DFT results

We ran rev-vdW-DF2//r2SCAN+rVV10 on the reaction N-H* + Hf(NMe2)4 → N-Hf(NMe2)3* + HNMe2 (Hf(NMe2)4 = tetrakis(dimethylamido)hafnium) at a full inhibitor layer of methanesulfonic acid (bound by MeSO3H + NH2* → CH3SO3* + NH3; 3.4 per nm²), less one molecule per cell, on a-Si3N4 with 4.3 NH2/nm² and 4.3 NH/nm² (1.16 nm² surface unit cell) (remark: not checked against measurements; its edge-sharing tetrahedra may be unusually reactive; one patch of a glass that a learned potential made; the slab has a lower form) and found that its saddle-point energy relative to the isolated reactants is 0.62 eV, its barrier height measured from the adsorbed state is 1.45 eV, its change in transition-state energy on inhibition, inhibited minus uninhibited, most favourable site on each surface is 1.25 eV, its adsorbed-product state energy with respect to the isolated reactants is 0.30 eV and its overall energy change of reaction from isolated reactants to isolated products is 0.12 eV. When tetragonal (P42/nmc) ZrO2 with Be on 9.38% of the cation sites and compensating vacancies on 4.69% of the O sites (stress-free, one quasi-random Zr29Be3O61 cell) is calculated with HSE06 on r2SCAN+rVV10 geometries (remark: the same calculation in r2SCAN+rVV10 missed its lab check; a more distorted form of the stress-free polar phase is lower; the tetragonal cell is distorted, and is tetragonal only on average), the energy above the polar orthorhombic phase (Pca2_1) is -103.5 meV per formula unit.